Computed values

formula  space group  system  method  remark  result
SrBeF4  Cmcm  (100) surface  r2SCAN  -  ionization potential (IP) 9.14 eV
CeTh3O8  C2/m, No. 12  -  r2SCAN  -  cell volume per atom 14.3 Å³ per atom
Cu2CdGe3S8  P-4, No. 81  (112) facet  r2SCAN  may be polar  surface energy 0.50 J/m^2
BaGa2Te4  Cccm  -  r²SCAN+rVV10  -  net spin moment 0.00 μ_B/atom
BiNb2S4  R-3m  -  optB88-vdW  -  cell volume per atom 20.9 Å³ per atom
Cs6SiTeF8  Fm-3m, No. 225  -  r²SCAN+rVV10  -  density 4.65 g/cm³; energy above the lowest-energy combination of other phases 10 meV atom⁻¹; energy of cohesion 4.13 eV atom⁻¹
Pb2GeO6  P321, No. 150  -  HSE06  -  calculated minimum direct energy gap 0.77 eV
TiGe2O6  C2/c, No. 15  -  r2SCAN  -  density 4.15 g/cm³; energy above the lowest-energy combination of other phases 51 meV atom⁻¹; energy of cohesion 5.55 eV atom⁻¹